CrV2MoN5 (P6_3mc) | r²SCAN | enthalpy of formation -0.82 eV per atom
CdAl4As2Se4 (C222) | r2SCAN+rVV10 | enthalpy of formation -0.81 eV per atom
MAX-phase Hf2SnN | r²SCAN | enthalpy of formation -1.09 eV per atom
GeOsSe (Pmn2_1) | r2SCAN+rVV10 | enthalpy of formation -0.18 eV per atom
Na4P2Se6 (C2/m) | r2SCAN+rVV10 | enthalpy of formation -0.84 eV per atom
Ta5Se2 (I4/mmm) | optB86b-vdW | enthalpy of formation -0.40 eV per atom
ordered Hg0.8Cd0.2Se (I-4m2) | r2SCAN+rVV10 | enthalpy of formation -0.33 eV per atom
ThZr2N4 (Pnma) | r²SCAN | enthalpy of formation -1.82 eV per atom
TiW2Au (P42/mmc) | r²SCAN | enthalpy of formation 0.12 eV per atom
Ta3Co4Zn (R-3m) | r²SCAN | enthalpy of formation -0.20 eV per atom
TlCa23Zr3TaO32 (Fmm2) | r2SCAN0 | enthalpy of formation -3.24 eV per atom
TlAg2Zn2(AsO4)3 (C2/c) | r²SCAN | enthalpy of formation -1.22 eV per atom